Calculated properties

Formula  Case  Method  Remark  Peak absorption cross section at the oxygen K edge (1st peak out of 3) [Mb]  Cross section at the 2nd of 3 maxima in the O K-edge NEXAFS [Mb]  O K-edge NEXAFS cross section at the 3rd of 3 maxima [Mb]
InGaZnO4 (amorphous, quench rate = 270 K/ps)  O atom (neighbours In at 2.11 Å (which has 5 O), In at 2.25 Å (6 O), In at 2.27 Å (6 O), In at 2.39 Å (6 O)), pristine structure from quench run 3, 1 eV line broadening, absolute energy scale set by the measured peak of ZnO  r2SCAN with half a core hole  not checked against measurements; a learned potential made the glass  1.23  1.15  0.40